compound; symmetry; case; method; remark; result
OH-terminated α-quartz SiO2(0001) with 9.7 OH nm⁻² as geminal silanols; -; "surface O atom (bonded to 2 Si, and to C of the adsorbate; 1.4 Å below the adsorbate-free surface's top heavy atom) beside intact adsorbed CH2, coverage 0.70 per nm²"; r2SCAN on r2SCAN+rVV10 geometries; at best metastable, as a reacted form is lower; "Bader charge of O (ground state) -1.45 e; Bader charge of O (with the core hole, counting its charge) -0.86 e"
A-type La2O3; -; Al_La–Al_La, charge 0; DFT (r2SCAN); -; "Bader charge of O (mean over 2 atoms 1.3 Å from the defect's centre) -1.61 e; Bader charge of O (mean over 4 atoms 2.7 Å from the defect's centre) -1.53 e; Bader charge of La (mean over 4 atoms 3.4 Å from the defect's centre) 2.10 e; Bader charge of O (mean over 3 atoms 3.9 Å from the defect's centre) -1.40 e; Bader charge of O (mean over 2 atoms 4.9 Å from the defect's centre) -1.41 e"
bare m-HfO2(-111) surface; -; O atom (bonded to Mo) of intact adsorbed MoOCl4, coverage 0.76 per nm²; r2SCAN on r2SCAN+rVV10 geometries; -; Bader charge of O (ground state) -0.69 e
monoclinic ZrO2; -; Mg_Zr–Sc_Zr, charge -1; DFT (r2SCAN); -; "Bader charge of O (mean over 2 atoms 3.1 Å from the defect's centre, the lower in value of 2 sorts there) -1.33 e; Bader charge of O (one atom 3.1 Å from the defect's centre, the higher in value of 2 sorts there) -0.77 e; Bader charge of O (one atom 3.2 Å from the defect's centre) -1.32 e; Bader charge of O (one atom 3.8 Å from the defect's centre) -1.35 e; Bader charge of O (one atom 3.9 Å from the defect's centre) -1.38 e; Bader charge of Zr (one atom 4.4 Å from the defect's centre) 2.65 e"
monoclinic Ga2O3; -; Mg_Ga–Si_Ga, charge 0, on the Ga site with 6 O at 1.94 to 2.07 Å and the Ga site with 4 O at 1.84 to 1.87 Å; DFT (r2SCAN); -; "Bader charge of O (one atom 0.8 Å from the defect's centre) -1.52 e; Bader charge of O (one atom 2.2 Å from the defect's centre, the lower in value of 2 sorts there) -1.48 e; Bader charge of O (one atom 2.2 Å from the defect's centre, the higher in value of 2 sorts there) -1.35 e; Bader charge of O (one atom 2.3 Å from the defect's centre) -1.34 e; Bader charge of Ga (one atom 2.7 Å from the defect's centre, the lower in value of 2 sorts there) 1.92 e; Bader charge of Ga (one atom 2.7 Å from the defect's centre, the higher in value of 2 sorts there) 1.99 e"
Si3N4(0001) (β phase, NH2: 6.0 nm⁻², NH: 6.0 nm⁻²); -; "O atom (in C2CoNO3; bonded to C; one of 2 alike) of the adsorbed product of the step Co(CO)3(NO) → Co(CO)2(NO)* + CO, coverage 0.67 per nm²"; r2SCAN on r2SCAN+rVV10 geometries; the product may have lower forms; Bader charge of O (ground state) -1.18 e
amorphous InGaZnO4 with 6.9 OH per nm²; -; "surface O atom (bonded to H and In, and to Ga of the adsorbate; donating an H bond to O; 0.3 Å above the adsorbate-free surface's top heavy atom) beside the adsorbed product of the step O-GaEt2* + H2O → O-GaEt(OH)* + C2H6 (earlier: GaEt3 binds at O-H and loses Et as C2H6), coverage 0.86 per nm²"; r2SCAN on r2SCAN+rVV10 geometries; "one small patch, and a learned potential made the glass; the surface is metastable, as it has a lower form; the product may have lower forms"; "Bader charge of O (ground state) -1.32 e; Bader charge of O (with the core hole, counting its charge) -0.81 e"
HfZrO4; Pc; C on O's site next to Ta on Hf's site, polar orthorhombic phase, Hf and Zr in alternate (001) planes, charge +3, on the O site with 2 Hf at 2.04 to 2.13 Å and 1 Zr at 2.17 Å, atom: O with 1 C at 1.51 Å, 1 Ta at 2.05 Å, 1 Zr at 2.35 Å and 1 Hf at 2.65 Å, 1.5 Å from the defect; DFT (r2SCAN); -; "Bader charge of O (ground state) -1.16 e; change in the Bader charge of O (from the perfect crystal) 0.16 e"
C-type Sc2O3; -; N_O–Zr_Sc, charge 0, on the Sc site with 6 O at 2.08 to 2.16 Å; DFT (r2SCAN); -; "Bader charge of O (one atom 3.1 Å from the defect's centre) -1.38 e; Bader charge of O (one atom 3.3 Å from the defect's centre) -1.38 e; Bader charge of Sc (one atom 3.3 Å from the defect's centre) 2.07 e; Bader charge of O (one atom 3.4 Å from the defect's centre) -1.38 e; Bader charge of O (one atom 3.5 Å from the defect's centre) -1.38 e; Bader charge of O (one atom 4.2 Å from the defect's centre) -1.38 e"
bare θ-TaN(0001), ending in Ta; -; "O atom (in C3H7O; bonded to C, and to 3 Ta of the surface) of reacted iPrOH (split into C3H7O (on Ta) and H (on Ta)), coverage 1.12 per nm²"; r2SCAN on r2SCAN+rVV10 geometries; "the surface is metastable, as it has a lower form; other products may be lower"; "Bader charge of O (ground state) -1.23 e; Bader charge of O (with the core hole, counting its charge) -0.77 e; adsorbate's gain of Bader electrons with the core hole (which overstates the charge transfer) 0.43"
Ti3AlC(001)/amorphous HfO2/Ti3AlC(001); -; "added O atom (bonded to 1 Al at 1.85 Å, 1 Hf at 2.02 Å and 2 Ti at 2.22 to 2.36 Å; 1.2 Å outside the electrode's outer plane) at interstitial O (1.2 Å outside the electrode's outer plane) in a stack"; DFT (r2SCAN); "one small model of the interface; includes a wider rearrangement of the stack; the stack's own moments are left out"; Bader charge of O (ground state) -1.50 e
anatase TiO2; -; Al_Ti–Y_Ti, charge -2; DFT (r2SCAN); -; "Bader charge of O (one atom 1.2 Å from the defect's centre) -1.31 e; Bader charge of O (one atom 1.4 Å from the defect's centre) -1.28 e; Bader charge of O (mean over 2 atoms 2.6 Å from the defect's centre) -1.26 e; Bader charge of O (mean over 2 atoms 2.9 Å from the defect's centre) -1.20 e; Bader charge of O (one atom 3.0 Å from the defect's centre) -1.24 e; Bader charge of Ti (mean over 2 atoms 3.0 Å from the defect's centre) 2.30 e"
bare Ni(111); -; "O atom (in CO; bonded to C) of reacted Mo(CO)6 (split into C5MoO5 (on Ni) and CO (on Ni)), coverage 1.20 per nm²"; r2SCAN on r2SCAN+rVV10 geometries; other products may be lower; "Bader charge of O (ground state) -1.07 e; Bader charge of O (with the core hole, counting its charge) -0.71 e; adsorbate's gain of Bader electrons with the core hole (which overstates the charge transfer) 0.96"
hydroxylated α-Al2O3 (0001) facet with bridge-bonded OH at a surface concentration of 15.3/nm²; -; "O atom (in a molecule with no bond to the surface; bonded to C; one of 2 alike) of intact adsorbed CoCp(CO)2, coverage 0.73 per nm²"; r2SCAN on r2SCAN+rVV10 geometries; -; "Bader charge of O (ground state) -1.16 e; Bader charge of O (with the core hole, counting its charge) -0.69 e; adsorbate's gain of Bader electrons with the core hole (which overstates the charge transfer) 0.08"
0.25 ML O(fcc)/Ir(111)-(2×2); -; "surface O atom (bonded to H, and to Si of the adsorbate; 2.0 Å above the adsorbate-free surface's top heavy atom) beside reacted SiH3(NEt2) (split into C4H11NSi (on Ir and O), OH (with O from the slab, with no bond to the surface) and H (on Ir)), coverage 0.98 per nm²"; r2SCAN on r2SCAN+rVV10 geometries; other products may be lower; "Bader charge of O (ground state) -1.47 e; Bader charge of O (with the core hole, counting its charge) -0.91 e"
amorphous Ta2O5 with 4.7 OH per nm²; -; "surface O atom (bonded to H and Ta, and to Zr of the adsorbate; donating an H bond to O; 1.1 Å below the adsorbate-free surface's top heavy atom) beside the adsorbed product of the step O-Zr(NMe2)3* + H2O → O-Zr(NMe2)2(OH)* + HNMe2 (earlier: Zr(NMe2)4 binds at O-H and loses NMe2 as HNMe2), coverage 0.79 per nm²"; r2SCAN on r2SCAN+rVV10 geometries; "one small patch, and a learned potential made the glass; the surface is metastable, as it has a lower form; one NMe2 had taken a further hydrogen beforehand, which the equation doesn't show; the product may have lower forms"; "Bader charge of O (ground state) -1.33 e; Bader charge of O (with the core hole, counting its charge) -0.84 e"
adsorbate-free Mo (110) facet; -; "O atom (bonded to C and Si, and to Mo of the surface; one of 2 alike) of intact adsorbed (3-aminopropyl)triethoxysilane, coverage 0.65 per nm²"; r2SCAN on r2SCAN+rVV10 geometries; -; "Bader charge of O (ground state) -1.41 e; Bader charge of O (with the core hole, counting its charge) -0.86 e; adsorbate's gain of Bader electrons with the core hole (which overstates the charge transfer) 0.52; range of the initial-state O 1s shifts over the like atoms (highest less lowest) 0.09 eV"
clean Si(100)-p(2×2) with buckled dimers; -; "O atom (in O4Ru; bonded to Ru, and to Si of the surface; O-Ru 2.04 Å, O-surface Si 1.60 Å; one of 2 alike) of reacted RuO4 (inserted into a surface Si-Si bond), coverage 0.85 per nm²"; r2SCAN on r2SCAN+rVV10 geometries; other products may be lower; "Bader charge of O (ground state) -1.31 e; Bader charge of O (with the core hole, counting its charge) -0.82 e; adsorbate's gain of Bader electrons with the core hole (which overstates the charge transfer) 0.44"
antiferrodistortive SrTiO3; -; vanadium-for-titanium substitution, charge +1; DFT (r2SCAN); -; Bader charge of O (one atom 4.4 Å from the defect's centre) -1.29 e
amorphous Ta2O5 between TiN(001) electrodes with 5.2 more O per nm²; -; "O atom (bonded to 1 Al at 1.79 Å and 1 Ta at 1.87 Å with an angle of 144°; bonded to the added Al; 2.0 Å into the amorphous Ta2O5 from the electrode's outer plane) at Al on Ti's site (0.3 Å outside the electrode's outer plane) in a stack"; DFT (r2SCAN); one small model of the interface; "Bader charge of O (ground state) -1.33 e; gain of electrons on the atom with a core hole (in the bands within about 1 eV of the Fermi level) 0.00"
adsorbate-free Ti (0001) facet; -; "O atom (in C4MoO4; bonded to C) of reacted Mo(CO)6 (split into C4MoO4 (on Ti), C (on Ti), O (on Ti) and CO (on Ti)), coverage 0.84 per nm²"; r2SCAN on r2SCAN+rVV10 geometries; other products may be lower; Bader charge of O (ground state) -1.15 e
rhombohedral perovskite LaAlO3; -; point defect Ti_Al, charge +1; DFT (r2SCAN); -; "Bader charge of O (mean over 6 atoms 1.9 Å from the defect's centre) -1.41 e; Bader charge of La (mean over 8 atoms 3.3 Å from the defect's centre) 2.15 e; Bader charge of Al (mean over 2 atoms 3.8 Å from the defect's centre) 2.52 e"
bare (010) surface of NiSi (space group Pnma, b < a and b < c); -; "O atom (bonded to C and Si; one of 2 alike) of intact adsorbed Si(OEt)4, coverage 0.44 per nm²"; r2SCAN on r2SCAN+rVV10 geometries; "the thin slab distorts; the surface is metastable, as it has a lower form"; "Bader charge of O (ground state) -1.40 e; Bader charge of O (with the core hole, counting its charge) -0.81 e; adsorbate's gain of Bader electrons with the core hole (which overstates the charge transfer) 0.39; range of the initial-state O 1s shifts over the like atoms (highest less lowest) 0.25 eV"
bixbyite In2O3; -; Al_In–W_In, charge +3, on the In site with 6 O at 2.13 to 2.23 Å; DFT (r2SCAN); -; "Bader charge of O (one atom 1.1 Å from the defect's centre) -1.35 e; Bader charge of O (one atom 1.5 Å from the defect's centre) -1.15 e; Bader charge of O (one atom 2.3 Å from the defect's centre) -1.40 e; Bader charge of O (one atom 2.6 Å from the defect's centre) -1.40 e; Bader charge of O (one atom 2.8 Å from the defect's centre) -1.19 e; Bader charge of O (one atom 2.9 Å from the defect's centre, the lower in value of 2 sorts there) -1.26 e"